Computed values

When an As vacancy near the interface of Al0.25Ga0.75As strained in-plane to the GaAs(001) lattice (7.8 Å into the Al0.25Ga0.75As from interface 2, at a site bonded to 1 Al + 3 Ga) is calculated with HISS (remark: one site in one model; the same calculation in HSE06 missed its lab check), the (+3/+1) charge transition level above the VBM of GaAs is 0.09 eV and the (+1/-1) charge transition level above the VBM of GaAs is 0.94 eV.
We ran r²SCAN on an As dangling bond (backed by two Ga and one As) with added OH near the interface of Al2O3 on As-terminated GaAs(001) (1.2 Å into the GaAs from interface 2, the lower As-terminated (001) face of GaAs against Al2O3) (remark: one site in one model; one charge is only metastable; a lower structure may be missing; the passivant also bonds to other atoms; the passivant doesn't stay bonded at the defect; the defect moves or rebonds away from this site; its depth differs with its charge; the same calculation in HSE06 missed its lab check) and found that its (0/-2) charge transition level above the VBM of GaAs is -0.18 eV.
We ran r²SCAN on interstitial H near the interface of HfO2 on Ga-terminated GaAs(001) (2.5 Å into the GaAs from interface 2, the lower cation-terminated (001) face of GaAs against HfO2, bonded to 1 As at charge +1, bonded to 1 Ga at charge -1) (remark: one site in one model; one charge is only metastable; the same calculation in HSE06 missed its lab check) and found that its (+1/0) charge transition level above the VBM of GaAs is 0.89 eV.